formula, space group, functional, result
lutetium nickel arsenide (LuNi4As2), P4_2/mnm, r2SCAN, net moment 0.00 μB per atom
strontium cadmium oxide (SrCdO2), P4/mmm, HSE06 with spin-orbit coupling, computed band gap 1.30 eV
strontium niobium oxide (Sr3Nb2O7), I4/mmm, r2SCAN, density 5.55 g/cm³; energy above competing phases 12 meV/atom; cohesive energy 6.25 eV/atom; states at Fermi level 0.21 per eV per atom
K2HgGeS4, I-42m, r2SCAN+rVV10, shear modulus 16 GPa; Young's modulus 40 GPa